First-principles data

Calculations on an O atom (bonded to 1 Ga and 2 Zn; 3.52 Å from the defect) at an O vacancy (charge +2; the missing O was bonded to 1 Ga and 3 Zn; nearest metals Ga at 2.1 Å, Zn at 2.2 Å, Zn at 2.3 Å, Zn at 2.4 Å and Zn at 3.7 Å) in amorphous Ga-Zn oxide (Ga:Zn = 1:1) with r²SCAN (remark: such values missed their lab check; a learned potential made the glass) yield a quadrupole coupling C_Q of ¹⁷O of 5.53 MHz and a field-gradient asymmetry η of 0.20.
Calculations on an O atom (bonded to 4 Zn; to 5 Zn without the defect; 3.41 Å from the defect) at an O vacancy (charge +2; the missing O was bonded to 1 In, 1 Ga and 2 Zn; nearest metals Zn at 1.5 Å, Ga at 2.3 Å, In at 2.4 Å, Ga at 3.2 Å and Zn at 3.3 Å) in amorphous InGaZnO4 of low density (5.53 g/cm³) with LAK on r2SCAN geometries (remark: such values missed their lab check; a learned potential made the glass) yield a quadrupole coupling C_Q of ¹⁷O of -1.79 MHz.
With HSE06 on r2SCAN geometries, we obtain for an O atom (bonded to 5 Zn; 3.33 Å from the defect) at interstitial H (charge +1; as a hydroxyl; nearest metals Zn at 2.4 Å, Zn at 2.5 Å, Zn at 2.5 Å, Zn at 2.6 Å and Zn at 2.6 Å) in amorphous Ga-Zn oxide (Ga:Zn = 1:5) (remark: such values missed their lab check; a learned potential made the glass) a quadrupole coupling C_Q of ¹⁷O of 3.69 MHz.
With HSE06 on r2SCAN geometries, we obtain for an O atom (bonded to 2 Ga and 2 Zn; 2.51 Å from the defect) at an O vacancy holding two H (charge 0; as two H on metals; the missing O was bonded to 2 Ga and 2 Zn; nearest metals Ga at 2.2 Å, Ga at 2.4 Å, Zn at 2.5 Å, Zn at 2.6 Å and Ga at 3.6 Å) in gallium zinc oxide (amorphous, 2 Ga per 1 Zn) (remark: such values missed their lab check; a learned potential made the glass) a quadrupole coupling C_Q of ¹⁷O of -3.39 MHz.
With HSE06 on r2SCAN geometries, we obtain for an O atom (bonded to 3 Ga; 3.53 Å from the defect) at interstitial H (charge +1; as a hydroxyl; nearest metals Ga at 2.3 Å, Ga at 2.4 Å, In at 2.8 Å, Ga at 2.9 Å and In at 3.0 Å) in In-Ga-Zn oxide (amorphous, 1:2:1 metal atomic ratio) (remark: such values missed their lab check; a learned potential made the glass; includes a lasting rearrangement of the glass) a quadrupole coupling C_Q of ¹⁷O of 5.92 MHz.
Calculations on an O atom (bonded to 2 Ga and 1 Zn; 3.08 Å from the defect) at interstitial H (charge +1; as a hydroxyl; nearest metals Zn at 2.4 Å, In at 2.5 Å, Zn at 2.6 Å, Ga at 2.8 Å and Zn at 3.5 Å) in amorphous In-Ga-Zn oxide (In:Ga:Zn = 1:3:2) with r²SCAN (remark: such values missed their lab check; a learned potential made the glass) yield a quadrupole coupling C_Q of ¹⁷O of -3.02 MHz and a field-gradient asymmetry η of 0.76.
Calculations on an O atom (bonded to 3 Ga at 1.85 to 1.96 Å) in In-Ga-Zn oxide (amorphous, 1:4:1 metal atomic ratio) (quenched sample no. 4, free of defects) with HSE06 on r2SCAN geometries (remark: such values missed their lab check; a learned potential made the glass) yield a quadrupole coupling C_Q of ¹⁷O of 5.52 MHz.
With HSE06 on r2SCAN geometries, we obtain for an O atom (bonded to 4 Zn; 3.21 Å from the defect) at an O vacancy (charge +2; the missing O was bonded to 1 Ga and 2 Zn; nearest metals Zn at 2.4 Å, Ga at 2.4 Å, Zn at 3.0 Å, Zn at 3.2 Å and Zn at 3.5 Å) in gallium zinc oxide (amorphous, 1 Ga per 2 Zn) (remark: such values missed their lab check; a learned potential made the glass) a quadrupole coupling C_Q of ¹⁷O of 2.92 MHz.
With LAK on r2SCAN geometries, we obtain for an O atom (bonded to 4 In; 2.63 Å from the defect) at interstitial H (charge -1; as a hydroxyl; nearest metals Ga at 2.5 Å, Ga at 2.6 Å, In at 2.7 Å, In at 3.2 Å and Ga at 3.2 Å) in amorphous In-Ga oxide (In:Ga = 1:2) (remark: such values missed their lab check; a learned potential made the glass; metals trap two of the electrons, and in HSE06 such forms are almost never as stable as charge +1) a quadrupole coupling C_Q of ¹⁷O of -3.00 MHz.
With r²SCAN, we obtain for an O atom (bonded to 4 In; 2.93 Å from the defect) at an O vacancy holding two H (charge +2; as one H on metal and a hydroxyl; the missing O was bonded to 4 In; nearest metals In at 1.9 Å, In at 2.4 Å, In at 2.5 Å, In at 2.9 Å and Zn at 3.5 Å) in indium zinc oxide (amorphous, 2 In per 1 Zn) (remark: such values missed their lab check; a learned potential made the glass) a quadrupole coupling C_Q of ¹⁷O of 2.57 MHz and a field-gradient asymmetry η of 0.12.
Calculations on an O atom (bonded to 2 In, 1 Ga and 1 Zn; 2.71 Å from the defect) at interstitial H (charge +1; as a hydroxyl; nearest metals Zn at 2.4 Å, In at 2.5 Å, Zn at 2.7 Å, In at 2.8 Å and Ga at 2.8 Å) in In-Ga-Zn oxide (amorphous, 3:1:2 metal atomic ratio) with LAK on r2SCAN geometries (remark: such values missed their lab check; a learned potential made the glass) yield a quadrupole coupling C_Q of ¹⁷O of 3.03 MHz.
Calculations on an O atom (bonded to 3 In; 3.66 Å from the defect) at an O vacancy with one H 2.5 Å away (charge -1; as H on metal; the missing O was bonded to 3 In; the metals nearest to the vacant site are In at 1.7 Å, In at 2.0 Å, In at 2.5 Å, In at 3.3 Å and In at 4.0 Å) in glassy In$_2$O$_3$ with r²SCAN (remark: such values missed their lab check; a learned potential made the glass; it may ionize in a larger cell; metals trap two of the electrons, and in HSE06 such forms are almost never as stable as charge +1) yield a quadrupole coupling C_Q of ¹⁷O of 4.30 MHz and a field-gradient asymmetry η of 0.58.
With r²SCAN, we obtain for an O atom (bonded to 2 In and 2 Ga at 1.94 to 2.46 Å) in In-Ga-Zn oxide (amorphous, 3:2:1 metal atomic ratio) (quenched sample no. 3, free of defects) (remark: such values missed their lab check; a learned potential made the glass) a quadrupole coupling C_Q of ¹⁷O of 4.92 MHz and a field-gradient asymmetry η of 0.38.
With HSE06 on r2SCAN geometries, we obtain for an O atom (neighbours Ga at 1.91 Å (which has 5 O), Ga at 1.92 Å (4 O), Ga at 1.96 Å (4 O); 2.16 Å from the defect) at an O vacancy (charge +2; the missing O was bonded to 3 Ga; nearest metals Ga at 1.9 Å, Ga at 2.4 Å, Ga at 2.7 Å, Ga at 3.0 Å and Ga at 3.2 Å) in amorphous Ga2O3 (remark: such values missed their lab check; a learned potential made the glass) a quadrupole coupling C_Q of ¹⁷O of 6.87 MHz and a field-gradient asymmetry η of 0.37.
Calculations on an O atom (bonded to 2 In and 2 Zn; 3.28 Å from the defect) at an O vacancy (charge +2; the missing O was bonded to 3 In and 1 Zn; nearest metals In at 2.2 Å, In at 2.4 Å, In at 2.4 Å, Zn at 2.9 Å and Ga at 3.5 Å) in In-Ga-Zn oxide (amorphous, 2:1:1 metal atomic ratio) with LAK on r2SCAN geometries (remark: such values missed their lab check; a learned potential made the glass; includes a lasting rearrangement of the glass; the sign means little, as η is near 1) yield a quadrupole coupling C_Q of ¹⁷O of 1.74 MHz.
Calculations on an O atom (neighbours Ga at 1.84 Å (which has 4 O), Ga at 1.84 Å (4 O), Ga at 1.96 Å (5 O); 2.37 Å from the defect) at an O vacancy (charge +2; the missing O was bonded to 3 Ga; nearest metals Ga at 2.1 Å, Ga at 2.3 Å, Ga at 2.7 Å, Ga at 2.7 Å and Ga at 3.8 Å) in indium gallium oxide (amorphous, 1 In per 5 Ga) with r²SCAN (remark: such values missed their lab check; a learned potential made the glass) yield a quadrupole coupling C_Q of ¹⁷O of 4.71 MHz and a field-gradient asymmetry η of 0.45.
With LAK on r2SCAN geometries, we obtain for an O atom (bonded to 2 In and 2 Zn; 3.12 Å from the defect) at an O vacancy (charge 0; the missing O was bonded to 2 In and 2 Zn; nearest metals In at 1.7 Å, In at 2.0 Å, Zn at 2.1 Å, Zn at 2.5 Å and In at 3.6 Å) in amorphous In-Zn oxide (In:Zn = 1:1) (remark: such values missed their lab check; a learned potential made the glass) a quadrupole coupling C_Q of ¹⁷O of 1.91 MHz.
With HSE06 on r2SCAN geometries, we obtain for an O atom (bonded to 1 In, 1 Ga and 2 Zn at 1.90 to 2.20 Å) in In-Ga-Zn oxide (amorphous, 2:1:3 metal atomic ratio) (quenched sample no. 6, free of defects) (remark: such values missed their lab check; a learned potential made the glass) a quadrupole coupling C_Q of ¹⁷O of 2.47 MHz.
With HSE06 on r2SCAN geometries, we obtain for an O atom (bonded to 2 In, 1 Ga and 1 Zn at 1.89 to 2.30 Å) in amorphous In-Ga-Zn oxide (In:Ga:Zn = 2:3:1) (defect-free, quenched sample 3) (remark: such values missed their lab check; a learned potential made the glass; the sign means little, as η is near 1) a quadrupole coupling C_Q of ¹⁷O of -1.77 MHz.
With r²SCAN, we obtain for an O atom (bonded to 2 In and 1 Ga at 1.84 to 2.18 Å) in In-Ga-Zn oxide (amorphous, 3:1:1 metal atomic ratio) (quenched sample no. 6, free of defects) (remark: such values missed their lab check; a learned potential made the glass) a quadrupole coupling C_Q of ¹⁷O of 3.77 MHz and a field-gradient asymmetry η of 0.81.
With HSE06 on r2SCAN geometries, we obtain for an O atom (bonded to 1 In and 3 Zn; 3.60 Å from the defect) at an O vacancy with one H 2.6 Å away (charge -1; as H on metal; the missing O was bonded to 2 In and 1 Zn; the metals nearest to the vacant site are Zn at 1.7 Å, In at 1.7 Å, In at 1.9 Å, In at 3.2 Å and Zn at 3.7 Å) in amorphous In-Zn oxide (In:Zn = 1:2) (remark: such values missed their lab check; a learned potential made the glass; metals trap two of the electrons, and in HSE06 such forms are almost never as stable as charge +1) a quadrupole coupling C_Q of ¹⁷O of 2.45 MHz.
Calculations on an O atom (bonded to 1 In and 2 Ga at 1.87 to 2.22 Å) in In-Ga-Zn oxide (amorphous, 4:1:1 metal atomic ratio) (quenched sample no. 6, free of defects) with r²SCAN (remark: such values missed their lab check; a learned potential made the glass) yield a quadrupole coupling C_Q of ¹⁷O of 5.10 MHz and a field-gradient asymmetry η of 0.22.
Calculations on an O atom (bonded to 2 In and 1 Ga; to 2 In and 2 Ga without the defect; 2.80 Å from the defect) at an O vacancy (charge +2; the missing O was bonded to 3 Ga; nearest metals Ga at 2.2 Å, Ga at 2.5 Å, Ga at 2.6 Å, Ga at 2.8 Å and Ga at 3.1 Å) in indium gallium oxide (amorphous, 2 In per 1 Ga) with r²SCAN (remark: such values missed their lab check; a learned potential made the glass; the structure isn't a minimum in HSE06) yield a quadrupole coupling C_Q of ¹⁷O of 3.85 MHz and a field-gradient asymmetry η of 0.84.
With r²SCAN, we obtain for an O atom (bonded to 1 In and 3 Zn at 1.91 to 2.16 Å) in In-Ga-Zn oxide (amorphous, 1:1:4 metal atomic ratio) (quenched sample no. 5, free of defects) (remark: such values missed their lab check; a learned potential made the glass) a quadrupole coupling C_Q of ¹⁷O of -3.03 MHz and a field-gradient asymmetry η of 0.68.
Calculations on an O atom (bonded to 1 In and 2 Zn; 3.14 Å from the defect) at an O vacancy with one H 3.4 Å away (charge -1; as H on metal; the missing O was bonded to 3 In and 1 Zn; the metals nearest to the vacant site are In at 1.7 Å, In at 2.0 Å, In at 2.4 Å, In at 2.5 Å and Zn at 3.7 Å) in amorphous In-Zn oxide (In:Zn = 5:1) with LAK on r2SCAN geometries (remark: such values missed their lab check; a learned potential made the glass; the structure isn't a minimum in HSE06; it may ionize in a larger cell; metals trap two of the electrons, and in HSE06 such forms are almost never as stable as charge +1) yield a quadrupole coupling C_Q of ¹⁷O of 3.64 MHz.
Calculations on an O atom (neighbours Zn at 1.93 Å (which has 4 O), Zn at 1.95 Å (4 O), Zn at 1.98 Å (3 O), Zn at 2.17 Å (5 O); 3.12 Å from the defect) at interstitial H (charge -1; as H on metal; nearest metals Zn at 1.6 Å, In at 2.2 Å, Zn at 2.6 Å, Ga at 2.7 Å and Ga at 3.1 Å) in In-Ga-Zn oxide (amorphous, 1:3:6 metal atomic ratio) with LAK on r2SCAN geometries (remark: such values missed their lab check; a learned potential made the glass; usually not the lowest form at this charge; includes a lasting rearrangement of the glass) yield a quadrupole coupling C_Q of ¹⁷O of 2.11 MHz and a field-gradient asymmetry η of 0.59.
With r²SCAN, we obtain for an O atom (bonded to 2 Ga and 1 Zn; 3.04 Å from the defect) at interstitial H (charge -1; as a hydroxyl; nearest metals Zn at 2.3 Å, Ga at 2.3 Å, Ga at 2.4 Å, Ga at 2.7 Å and Ga at 3.0 Å) in gallium zinc oxide (amorphous, 5 Ga per 1 Zn) (remark: such values missed their lab check; a learned potential made the glass; metals trap two of the electrons; includes a lasting rearrangement of the glass) a quadrupole coupling C_Q of ¹⁷O of 5.41 MHz and a field-gradient asymmetry η of 0.70.
Calculations on an O atom (bonded to 3 In and 2 Zn; to 3 In and 1 Zn without the defect; 3.14 Å from the defect) at an O vacancy holding one H (charge +1; as H on metal; the missing O was bonded to 1 In and 3 Zn; nearest metals In at 2.0 Å, Zn at 2.1 Å, Zn at 2.3 Å, Zn at 3.1 Å and Zn at 3.2 Å) in indium zinc oxide (amorphous, 1 In per 5 Zn) with HSE06 on r2SCAN geometries (remark: such values missed their lab check; a learned potential made the glass) yield a quadrupole coupling C_Q of ¹⁷O of -1.76 MHz.
With r²SCAN, we obtain for an O atom (bonded to 1 In and 3 Zn at 1.95 to 2.29 Å) in amorphous In-Ga-Zn oxide (In:Ga:Zn = 5:1:6) (defect-free, quenched sample 5) (remark: such values missed their lab check; a learned potential made the glass) a quadrupole coupling C_Q of ¹⁷O of 3.82 MHz and a field-gradient asymmetry η of 0.46.
With LAK on r2SCAN geometries, we obtain for an O atom (bonded to 2 In and 1 Ga; 3.39 Å from the defect) at an O vacancy holding two H (charge +2; as one H on metal and a hydroxyl; the missing O was bonded to 1 In, 1 Ga and 1 Zn; nearest metals Ga at 1.7 Å, In at 2.3 Å, Zn at 2.4 Å, In at 3.3 Å and Zn at 3.4 Å) in In-Ga-Zn oxide (amorphous, 2:1:2 metal atomic ratio) (remark: such values missed their lab check; a learned potential made the glass) a quadrupole coupling C_Q of ¹⁷O of 4.27 MHz.
Calculations on an O atom (bonded to 2 In and 2 Zn; 3.45 Å from the defect) at an O vacancy with one H 2.5 Å away (charge -1; as H on metal; the missing O was bonded to 1 In and 3 Zn; the metals nearest to the vacant site are Zn at 1.5 Å, Zn at 1.7 Å, In at 2.1 Å, Zn at 2.1 Å and Zn at 3.1 Å) in indium zinc oxide (amorphous, 1 In per 3 Zn) with LAK on r2SCAN geometries (remark: such values missed their lab check; a learned potential made the glass; it may ionize in a larger cell; metals trap two of the electrons, and in HSE06 such forms are almost never as stable as charge +1) yield a quadrupole coupling C_Q of ¹⁷O of 1.46 MHz.